{"compound": "fluorinated monoclinic HfO2(-111), with 18.3 F per nm²", "system": "reaction HfH3* + F* → Hf vacancy + HfH3F(g) at a top Hf atom (originally bonded to 6 F; already out on the surface, 6.3 Å from its lattice site), in a rebuilt form of the surface, 1.31 nm² cell", "method": "HSE06-D3(BJ)//r2SCAN+rVV10", "remark": "not checked against measurements; includes a rearrangement of the surface; the surface has many rebuilt forms, and lower ones may exist; the surface is metastable, as it has a lower form", "desorption energy of the etch product [eV]": 3.42}